Simulation summary

| Formula | Space group | System | Functional | Remark | Substitution energy [eV] |
|---|---|---|---|---|---|
| ThSi2-type YSi2 | I41/amd | Sb substituting for Si, 1 in 36 | r2SCAN+SOC | doubtful | 1.17 |
| L12 Pt3Ag | - | Mg incorporated on the Pt sublattice (Mg_Pt), 1/24 substitution | MACE-MPA-0 (machine-learned potential) | - | -1.99 |
| tantalum vanadium silicide Ta4V2Si5 | #15 | Sb incorporated on the Si sublattice (Sb_Si) (next to 3 Si, 5 Ta and 2 V), 1/20 substitution | DFT-PBEsol | - | 2.28 |
| zirconium pentatelluride | #63 | Bi incorporated on the Zr sublattice (Bi_Zr), 1/6 substitution | optB86b-vdW | doubtful: it includes the strain energy of another functional's geometry | 3.59 |
| Y2C3N6 | #12 | Se incorporated on the N sublattice (Se_N) (site 3 of 3), 1/18 substitution | PET-OMat-S (machine-learned potential) | - | 3.74 |
| Cs2Mn3Te4 | Ibam | As substituting for Te, 1 in 16 | DFT (LDA) | not the ground state; doubtful: it includes the strain energy of another functional's geometry | 0.86 |
| cesium magnesium cadmium arsenide CsMg2Cd2As3 | #47 | Hg incorporated on the Cd sublattice (Hg_Cd), 1/8 substitution | PBEsol+D3(BJ) | doubtful: it includes the strain energy of another functional's geometry | 0.27 |
| Ba2Au4AgSi3 | C222 | Zn substituting for Si (5-fold site), 1 in 9 | DFT-r2SCAN | - | -0.29 |
| intermetallic ScCo4Al8 | #71 | Pb incorporated on the Al sublattice (Pb_Al) (next to 5 Al, 4 Co and 1 Sc), 1/16 substitution | AM05 | doubtful: it includes the strain energy of another functional's geometry | 1.80 |
| BaIrO3 | C2/c | Sc substituting for Ba (10-fold site), 1 in 6 | DFT-PBEsol | - | -0.16 |
| zirconium titanium nitride Zr5TiN6 | #164 | Sn incorporated on the Ti sublattice (Sn_Ti), 1/4 substitution | DFT-HSE06 | - | 6.69 |
| Sr5Se4Te | I4/m | S substituting for Se, 1 in 16 | DFT-r2SCAN | - | -0.11 |
| dizirconium silicide | #140 | Pb incorporated on the Si sublattice (Pb_Si), 1/8 substitution | DFT-HSE06 | - | 2.16 |
| A15 V3Al | - | In incorporated on the Al sublattice (In_Al), 1/8 substitution | DFT-HSE06 | - | 0.54 |
| 1T-platinum disulphide | - | Nb incorporated on the Pt sublattice (Nb_Pt), 1/9 substitution | DFT-HSE06 | doubtful: it includes the strain energy of another functional's geometry | -0.94 |
| SrRu2BGe2 | P4/mmm | K substituting for Sr, 1 in 4 | DFT-PBEsol | - | 1.62 |